Relaxed structures from a DFT study of interstitial O at the perfect basal screw dislocation in AlN (P63mc)

They can include metastable forms and reference structures, such as a clean host or a free molecule. Learned potentials proposed many of the starting structures, and made any amorphous part.

The defect in the perfect supercell (Al288N288O), relaxed in r2SCAN:
577
Lattice="16.144 -14.9349 0 16.144 14.9349 0 0 0 12.4276" pbc="T T T"
N 12.555 -8.07 -0.001
N 23.319 -8.071 -0.001
Al 8.968 -7.482 0
N 8.97 -5.583 0
N 14.351 -5.584 -0.001
N 19.731 -5.584 -0.001
N 25.11 -5.584 0
Al 7.176 -4.992 0.002
Al 12.557 -4.994 -0.001
Al 23.317 -4.994 0
N 7.18 -3.093 0.002
N 12.559 -3.095 0
N 17.937 -3.095 -0.001
N 23.313 -3.095 0
N 28.684 -3.098 -0.001
Al 3.589 -2.485 0.001
Al 8.974 -2.504 0
Al 14.352 -2.506 0
Al 19.73 -2.505 0
Al 25.106 -2.507 0
N 8.983 -0.605 0
N 14.355 -0.606 0
N 19.73 -0.606 0
Al 12.562 -0.017 0
Al 17.938 -0.016 0
Al 23.311 -0.016 0
N 12.56 1.883 0
N 17.938 1.883 0.001
N 23.315 1.884 0
Al 8.976 2.473 -0.001
Al 14.353 2.473 0.001
Al 19.73 2.474 0.001
Al 25.107 2.474 -0.001
N 8.972 4.373 -0.001
N 14.352 4.373 0.001
N 19.731 4.373 0.001
N 25.111 4.374 -0.001
Al 7.179 4.965 0
Al 12.557 4.958 0
Al 17.938 4.963 0.002
Al 23.317 4.964 0.001
N 12.552 6.856 0
N 17.937 6.863 0.004
N 23.319 6.863 0.002
Al 8.969 7.451 0
Al 19.73 7.456 0.003
N 19.728 9.357 0.004
Al 12.549 9.936 0.001
Al 17.933 9.947 0.009
N 17.919 11.854 0.03
Al 14.335 12.416 0.01
O 1.779 -0.557 1.345
N 15.231 -13.037 1.54
Al 17.046 -12.477 1.54
N 17.042 -10.575 1.544
Al 15.248 -9.975 1.549
N 4.486 1.883 1.547
N 11.657 -10.56 1.551
Al 20.632 -9.971 1.555
N 9.865 -8.072 1.553
N 15.248 -8.076 1.55
N 20.629 -8.072 1.553
Al 11.658 -7.482 1.553
Al 17.041 -7.484 1.55
Al 22.422 -7.483 1.553
N 6.277 -5.58 1.554
N 11.66 -5.583 1.553
N 17.041 -5.585 1.552
N 22.42 -5.584 1.553
Al 9.867 -4.994 1.554
Al 15.248 -4.995 1.552
Al 20.627 -4.995 1.552
Al 26.005 -4.997 1.555
N 4.484 -3.083 1.556
N 9.87 -3.095 1.554
N 15.249 -3.096 1.553
N 20.625 -3.096 1.553
N 25.999 -3.097 1.554
Al 6.282 -2.5 1.555
Al 11.663 -2.506 1.553
Al 17.041 -2.505 1.553
Al 22.418 -2.506 1.554
Al 27.792 -2.51 1.557
N 6.295 -0.601 1.555
N 11.667 -0.606 1.554
N 17.042 -0.606 1.554
N 22.417 -0.606 1.554
N 27.785 -0.606 1.554
Al 4.492 -0.023 1.557
Al 9.874 -0.017 1.554
Al 15.25 -0.016 1.553
Al 20.625 -0.016 1.554
Al 25.993 -0.016 1.553
Al 31.2 0.032 1.579
N 9.87 1.883 1.553
N 15.249 1.883 1.554
N 20.626 1.884 1.554
N 26.002 1.884 1.553
Al 6.283 2.469 1.552
Al 11.663 2.471 1.553
Al 17.042 2.473 1.554
Al 22.419 2.474 1.554
Al 27.795 2.476 1.552
N 6.281 4.371 1.551
N 11.661 4.37 1.554
N 17.042 4.373 1.555
N 22.421 4.373 1.554
Al 9.868 4.961 1.553
Al 15.248 4.961 1.555
Al 20.628 4.963 1.554
Al 26.007 4.964 1.553
N 9.864 6.86 1.553
N 15.245 6.862 1.556
N 20.629 6.862 1.554
Al 11.658 7.447 1.554
Al 17.041 7.45 1.558
Al 22.421 7.455 1.555
N 11.654 9.346 1.555
N 17.036 9.352 1.564
Al 15.22 9.898 1.558
Al 20.627 9.949 1.557
N 15.184 11.769 1.559
Al 16.979 12.332 1.619
N 16.611 14.133 2.013
N 17.93 -13.079 3.096
Al 14.341 -12.455 3.113
N 14.348 -10.56 3.104
N 19.73 -10.572 3.102
Al 12.553 -9.971 3.105
Al 17.938 -9.98 3.101
N 12.556 -8.073 3.105
N 17.937 -8.079 3.102
N 23.319 -8.074 3.105
Al 8.968 -7.483 3.107
Al 14.351 -7.486 3.104
Al 19.73 -7.485 3.105
N 8.97 -5.583 3.107
N 14.351 -5.586 3.105
N 19.73 -5.585 3.106
N 25.109 -5.586 3.108
Al 7.176 -4.993 3.109
Al 12.558 -4.995 3.106
Al 17.937 -4.995 3.105
Al 23.316 -4.995 3.107
N 7.179 -3.094 3.108
N 12.56 -3.096 3.106
N 17.937 -3.096 3.106
N 23.313 -3.096 3.108
N 28.676 -3.105 3.115
Al 3.598 -2.503 3.122
Al 8.973 -2.505 3.107
Al 14.352 -2.506 3.106
Al 19.73 -2.506 3.106
Al 25.105 -2.507 3.109
N 8.979 -0.606 3.107
N 14.354 -0.606 3.107
N 19.73 -0.606 3.107
N 25.103 -0.606 3.109
N 30.407 -0.615 3.149
Al 7.185 -0.017 3.109
Al 12.562 -0.017 3.106
Al 17.938 -0.016 3.107
Al 23.311 -0.016 3.108
Al 28.644 -0.016 3.131
N 7.18 1.884 3.106
N 12.56 1.883 3.107
N 17.938 1.883 3.107
N 23.314 1.884 3.107
N 28.688 1.886 3.107
Al 3.586 2.457 3.103
Al 8.973 2.472 3.106
Al 14.353 2.472 3.107
Al 19.731 2.474 3.108
Al 25.107 2.474 3.107
N 8.971 4.372 3.106
N 14.351 4.372 3.108
N 19.732 4.373 3.108
N 25.111 4.374 3.107
Al 7.178 4.961 3.105
Al 12.556 4.958 3.108
Al 17.938 4.962 3.109
Al 23.317 4.963 3.107
N 12.552 6.856 3.109
N 17.939 6.862 3.111
N 23.319 6.863 3.107
Al 8.968 7.45 3.107
Al 14.345 7.439 3.115
Al 19.735 7.448 3.11
N 14.338 9.332 3.123
N 19.74 9.344 3.111
Al 12.547 9.933 3.112
Al 17.946 9.925 3.125
N 17.955 11.814 3.14
Al 14.325 12.418 3.112
N 3.637 -0.61 3.159
Al 1.809 -0.049 3.174
N 15.245 -13.059 4.654
Al 17.041 -12.476 4.654
N 11.657 -10.561 4.659
N 17.041 -10.571 4.654
Al 15.248 -9.976 4.658
Al 20.629 -9.977 4.655
N 9.865 -8.073 4.66
N 15.248 -8.076 4.658
N 20.628 -8.076 4.656
Al 11.659 -7.484 4.659
Al 17.041 -7.486 4.656
Al 22.421 -7.485 4.658
N 6.283 -5.586 4.663
N 11.661 -5.585 4.659
N 17.041 -5.586 4.657
N 22.419 -5.585 4.66
Al 9.867 -4.995 4.66
Al 15.248 -4.996 4.658
Al 20.626 -4.995 4.659
Al 26.004 -4.997 4.663
N 4.496 -3.102 4.673
N 9.871 -3.096 4.66
N 15.249 -3.096 4.659
N 20.625 -3.096 4.66
N 25.998 -3.098 4.664
Al 6.286 -2.506 4.665
Al 11.664 -2.506 4.659
Al 17.041 -2.506 4.659
Al 22.418 -2.506 4.661
Al 27.789 -2.509 4.668
N 0.908 -0.608 4.747
N 6.303 -0.606 4.671
N 11.667 -0.606 4.659
N 17.043 -0.606 4.66
N 22.417 -0.606 4.662
N 27.771 -0.609 4.68
Al 4.513 -0.016 4.684
Al 9.875 -0.016 4.659
Al 15.25 -0.016 4.659
Al 20.625 -0.016 4.661
Al 25.988 -0.016 4.669
Al 31.394 -0.031 4.664
N 4.492 1.887 4.662
N 9.872 1.884 4.659
N 15.25 1.883 4.66
N 20.626 1.884 4.661
N 26.002 1.885 4.662
Al 6.284 2.475 4.659
Al 11.664 2.472 4.66
Al 17.043 2.473 4.661
Al 22.419 2.474 4.661
Al 27.795 2.476 4.663
N 6.281 4.374 4.658
N 11.661 4.371 4.662
N 17.043 4.372 4.663
N 22.422 4.373 4.661
Al 9.868 4.962 4.66
Al 15.249 4.958 4.663
Al 20.628 4.961 4.662
Al 26.007 4.963 4.66
N 9.864 6.861 4.661
N 15.247 6.855 4.666
N 20.63 6.86 4.664
Al 11.658 7.448 4.663
Al 17.04 7.446 4.667
Al 22.423 7.451 4.662
N 11.653 9.347 4.667
N 17.038 9.342 4.673
Al 15.246 9.938 4.664
Al 20.633 9.937 4.667
N 15.245 11.841 4.662
Al 17.045 12.433 4.681
N 17.946 -13.045 6.216
Al 14.349 -12.468 6.209
N 14.35 -10.566 6.21
N 19.734 -10.558 6.211
Al 12.556 -9.974 6.212
Al 17.938 -9.975 6.206
N 12.557 -8.074 6.212
N 17.937 -8.075 6.209
N 23.319 -8.072 6.212
Al 8.969 -7.484 6.214
Al 14.35 -7.484 6.21
Al 19.731 -7.485 6.21
N 8.972 -5.585 6.214
N 14.351 -5.585 6.211
N 19.73 -5.585 6.212
N 25.109 -5.585 6.216
Al 7.179 -4.995 6.216
Al 12.558 -4.995 6.212
Al 17.937 -4.995 6.211
Al 23.316 -4.995 6.214
N 7.184 -3.097 6.217
N 12.561 -3.096 6.212
N 17.937 -3.095 6.212
N 23.312 -3.096 6.215
N 28.696 -3.096 6.217
Al 3.594 -2.508 6.222
Al 8.977 -2.506 6.214
Al 14.353 -2.506 6.212
Al 19.729 -2.505 6.213
Al 25.105 -2.506 6.217
N 3.603 -0.606 6.23
N 8.985 -0.606 6.215
N 14.356 -0.606 6.212
N 19.73 -0.606 6.214
N 25.099 -0.606 6.221
N 30.486 -0.606 6.223
Al 1.81 -0.013 6.248
Al 7.195 -0.014 6.215
Al 12.565 -0.017 6.212
Al 17.937 -0.016 6.214
Al 23.31 -0.016 6.217
Al 28.693 -0.019 6.218
N 7.185 1.887 6.212
N 12.562 1.883 6.213
N 17.938 1.883 6.215
N 23.314 1.884 6.215
N 28.697 1.883 6.213
Al 3.595 2.478 6.211
Al 8.977 2.475 6.212
Al 14.354 2.472 6.214
Al 19.73 2.473 6.215
Al 25.107 2.474 6.216
N 8.972 4.374 6.213
N 14.352 4.371 6.216
N 19.732 4.372 6.216
N 25.111 4.373 6.214
Al 7.178 4.964 6.211
Al 12.559 4.962 6.214
Al 17.938 4.961 6.217
Al 23.317 4.962 6.215
N 12.557 6.861 6.215
N 17.939 6.86 6.22
N 23.32 6.861 6.216
Al 19.733 7.449 6.218
Al 8.969 7.451 6.214
Al 14.351 7.451 6.217
N 19.734 9.347 6.219
N 14.349 9.351 6.219
Al 12.555 9.939 6.216
Al 17.94 9.937 6.223
N 17.944 11.833 6.232
Al 14.348 12.43 6.218
N 15.249 -13.051 7.764
Al 17.042 -12.455 7.759
N 11.658 -10.563 7.765
N 17.04 -10.557 7.762
Al 15.245 -9.972 7.762
Al 20.633 -9.967 7.761
N 9.866 -8.073 7.767
N 15.246 -8.072 7.764
N 20.629 -8.069 7.764
Al 11.66 -7.484 7.766
Al 17.04 -7.482 7.762
Al 22.423 -7.481 7.765
N 6.281 -5.585 7.769
N 11.662 -5.585 7.766
N 17.04 -5.583 7.764
N 22.42 -5.583 7.767
Al 9.869 -4.996 7.767
Al 15.247 -4.994 7.765
Al 20.626 -4.994 7.765
Al 26.008 -4.995 7.768
N 4.493 -3.095 7.775
N 9.874 -3.097 7.766
N 15.248 -3.095 7.766
N 20.624 -3.095 7.766
N 26.006 -3.095 7.769
Al 6.287 -2.506 7.769
Al 11.666 -2.506 7.766
Al 17.041 -2.506 7.766
Al 22.417 -2.506 7.768
Al 27.8 -2.506 7.77
N 0.895 -0.609 7.782
N 6.298 -0.604 7.766
N 11.674 -0.607 7.765
N 17.043 -0.606 7.767
N 22.415 -0.606 7.769
N 27.798 -0.606 7.772
Al 4.506 -0.012 7.762
Al 9.885 -0.015 7.762
Al 15.25 -0.017 7.767
Al 20.624 -0.016 7.768
Al 26.003 -0.017 7.769
Al 31.39 -0.018 7.77
N 4.496 1.889 7.762
N 9.876 1.885 7.764
N 15.249 1.883 7.768
N 20.626 1.884 7.769
N 26.006 1.883 7.768
Al 6.29 2.478 7.763
Al 11.668 2.474 7.766
Al 17.042 2.473 7.769
Al 22.418 2.474 7.768
Al 27.8 2.472 7.766
N 6.282 4.377 7.765
N 11.664 4.374 7.767
N 17.042 4.372 7.77
N 22.421 4.373 7.769
Al 9.871 4.964 7.765
Al 15.248 4.962 7.769
Al 20.628 4.962 7.77
Al 26.008 4.962 7.767
N 9.867 6.863 7.767
N 15.248 6.862 7.77
N 20.629 6.861 7.771
Al 11.66 7.452 7.768
Al 17.041 7.452 7.772
Al 22.422 7.451 7.769
N 11.658 9.351 7.77
N 17.041 9.351 7.777
Al 15.247 9.941 7.772
Al 20.631 9.94 7.772
N 15.247 11.842 7.773
Al 17.043 12.426 7.778
N 17.945 -13.045 9.311
Al 14.346 -12.461 9.314
N 14.348 -10.561 9.316
N 19.733 -10.552 9.315
Al 12.554 -9.972 9.318
Al 17.94 -9.96 9.31
N 12.556 -8.073 9.319
N 17.939 -8.065 9.315
N 23.32 -8.069 9.318
Al 8.969 -7.484 9.321
Al 14.349 -7.48 9.317
Al 19.733 -7.479 9.316
N 8.972 -5.585 9.321
N 14.351 -5.582 9.318
N 19.731 -5.581 9.319
N 25.11 -5.583 9.32
Al 7.178 -4.996 9.321
Al 12.557 -4.994 9.32
Al 17.937 -4.994 9.319
Al 23.317 -4.994 9.32
N 7.185 -3.098 9.319
N 12.56 -3.095 9.32
N 17.936 -3.095 9.32
N 23.314 -3.095 9.32
N 28.698 -3.094 9.323
Al 3.596 -2.503 9.326
Al 8.978 -2.507 9.319
Al 14.353 -2.506 9.32
Al 19.729 -2.506 9.32
Al 25.107 -2.506 9.32
N 3.604 -0.596 9.311
N 8.997 -0.607 9.312
N 14.356 -0.606 9.321
N 19.729 -0.606 9.321
N 25.104 -0.606 9.32
N 30.495 -0.602 9.329
Al 1.805 -0.012 9.292
Al 7.215 -0.012 9.303
Al 12.564 -0.017 9.32
Al 17.937 -0.016 9.321
Al 23.312 -0.016 9.32
Al 28.697 -0.017 9.322
N 7.192 1.889 9.312
N 12.561 1.883 9.32
N 17.938 1.883 9.322
N 23.315 1.884 9.321
N 28.698 1.884 9.32
Al 3.598 2.485 9.309
Al 8.983 2.477 9.317
Al 14.354 2.473 9.321
Al 19.73 2.474 9.322
Al 25.108 2.474 9.32
N 8.975 4.376 9.319
N 14.352 4.372 9.322
N 19.731 4.373 9.323
N 25.111 4.373 9.32
Al 7.182 4.968 9.316
Al 12.559 4.963 9.321
Al 17.938 4.963 9.323
Al 23.317 4.963 9.322
N 12.557 6.862 9.322
N 17.938 6.862 9.326
N 23.319 6.862 9.323
Al 8.97 7.453 9.32
Al 14.351 7.452 9.323
Al 19.732 7.452 9.324
N 14.349 9.353 9.325
N 19.732 9.351 9.325
Al 12.555 9.94 9.323
Al 17.939 9.943 9.329
N 17.941 11.845 9.337
Al 14.348 12.432 9.326
Al 17.034 -12.428 10.845
N 6.342 -0.608 10.848
Al 4.581 0.001 10.814
N 15.249 -13.043 10.87
N 11.657 -10.561 10.872
N 17.037 -10.541 10.861
Al 15.242 -9.961 10.866
Al 20.637 -9.963 10.866
N 9.865 -8.072 10.874
N 15.245 -8.066 10.87
N 20.63 -8.067 10.87
Al 11.659 -7.482 10.873
Al 17.041 -7.482 10.871
Al 22.424 -7.481 10.872
N 6.28 -5.583 10.876
N 11.661 -5.583 10.873
N 17.041 -5.583 10.873
N 22.421 -5.582 10.873
Al 9.867 -4.994 10.874
Al 15.247 -4.995 10.873
Al 20.627 -4.994 10.873
Al 26.006 -4.995 10.874
N 4.489 -3.096 10.877
N 9.871 -3.095 10.875
N 15.248 -3.095 10.874
N 20.625 -3.095 10.874
N 26.001 -3.096 10.874
Al 6.289 -2.507 10.872
Al 11.664 -2.505 10.874
Al 17.041 -2.506 10.874
Al 22.418 -2.506 10.874
Al 27.794 -2.508 10.873
N 0.909 -0.595 10.862
N 11.669 -0.606 10.874
N 17.042 -0.606 10.875
N 22.417 -0.606 10.874
N 27.786 -0.607 10.867
Al 9.877 -0.016 10.873
Al 15.25 -0.016 10.874
Al 20.625 -0.016 10.874
Al 25.996 -0.016 10.871
Al 31.39 -0.008 10.882
N 4.509 1.902 10.854
N 9.872 1.884 10.873
N 15.249 1.883 10.875
N 20.626 1.884 10.875
N 26.004 1.884 10.873
Al 6.301 2.485 10.865
Al 11.665 2.473 10.873
Al 17.042 2.473 10.875
Al 22.419 2.474 10.875
Al 27.796 2.475 10.87
N 6.287 4.382 10.87
N 11.662 4.372 10.873
N 17.042 4.372 10.877
N 22.421 4.374 10.875
Al 9.869 4.963 10.874
Al 15.249 4.96 10.874
Al 20.627 4.964 10.876
Al 26.007 4.964 10.873
N 9.865 6.862 10.874
N 15.248 6.858 10.874
N 20.628 6.864 10.878
Al 11.658 7.45 10.875
Al 17.04 7.453 10.879
Al 22.422 7.453 10.876
N 11.654 9.35 10.874
N 17.039 9.354 10.882
Al 15.244 9.94 10.88
Al 20.629 9.943 10.878
N 15.245 11.846 10.883
Al 17.041 12.429 10.893
Al 2.006 0.091 12.18
N 3.735 -0.589 12.336
N 17.96 -13.005 12.381
Al 14.338 -12.446 12.412
N 14.346 -10.553 12.42
N 19.741 -10.546 12.421
Al 12.551 -9.968 12.425
Al 17.94 -9.972 12.421
N 17.938 -8.073 12.425
Al 14.349 -7.482 12.426
Al 19.733 -7.484 12.426
Al 17.938 -4.995 12.426
N 25.104 -0.606 12.426
N 30.459 -0.607 12.416
Al 7.19 -0.016 12.426
Al 28.666 -0.017 12.416
N 7.182 1.886 12.423
N 28.692 1.885 12.424
Al 3.623 2.501 12.415
Al 14.346 7.44 12.425
N 14.338 9.333 12.42
